{"formula": "Rh6YGe4", "sg": "No. 187", "xc": "r²SCAN", "real part of the dielectric function at 633 nm": 0.77, "imaginary permittivity ε″ at 633 nm": 21}